{"formula": "amorphous HfOF2", "case": "reaction Hf* + 4 F* + 3 SiH4(g) → Hf vacancy + HfH3F(g) + 3 SiH3F(g) at a top Hf atom (originally bonded to 6 F), 1.39 nm² cell", "xc": "HSE06-D3(BJ)//r²SCAN+rVV10", "remark": "r2SCAN+rVV10 missed its lab check on which materials etch; one site of one small amorphous model", "total reaction energy per atom removed [eV]": 5.94}